Computed values

MEAM (force field) gives Co4Ni [Immm] a bulk modulus of 201 GPa.
SevenNet-0 (machine-learned potential) predicts that TiTa₂Sb [P4₂/mmc] has a bulk modulus of 188 GPa.
DFT-PBEsol predicts that Ca₄Ni [Pm-3m] has a bulk modulus of 26 GPa.
DFT-PBEsol predicts that SnCu [P6/mmm] has a bulk modulus of 86 GPa.
SevenNet-l3i5 (machine-learned potential) predicts that CrCdGaF₆ [P312] has a bulk modulus of 30 GPa.
hybrid DFT (HSE06) gives CuIn3Sb2S2 [P-4m2] a bulk modulus of 52 GPa.
DFT-PBEsol gives AuBeAs [P6₃mc] a bulk modulus of 92 GPa.
DFT-PBEsol predicts that WNb2VC4 [Pmm2] has a bulk modulus of 313 GPa.
PET-OMat-S (machine-learned potential) gives LaZn₃Al [I4mm] a bulk modulus of 67 GPa.
PET-OMat-S (machine-learned potential) predicts that Zr₂AuZn [Pmmm] has a bulk modulus of 110 GPa.
hybrid DFT (HSE06) gives NbTa3 [P42/mmc] a bulk modulus of 203 GPa.
DFT (LDA) predicts that Cs₂Na₃LiBiAs [Pm] has a bulk modulus of 16 GPa.
MACE-MPA-0+D3(BJ) (machine-learned potential) gives BiAsSe₃ [R3m] a bulk modulus of 44 GPa.
DFT-PBEsol gives Mg₂SnGeN₄ [Pmn2₁] a bulk modulus of 142 GPa.
PET-OMAD-S (machine-learned potential) predicts that KMgSb [P4/nmm] has a bulk modulus of 23 GPa.
PET-OMat-S+D3(BJ) (machine-learned potential) gives Li₃Ba₂SrP₃ [R32] a bulk modulus of 42 GPa.